Calculated properties

Ta2NiSi2 in C2/m; DFT (r2SCAN); V/N 14.0 Å^3/atom